Computed values

| formula | symmetry | functional | V/N [A^3/atom] |
|---|---|---|---|
| MgHgCd2S4 | I-42m | r²SCAN+rVV10 | 24.5 |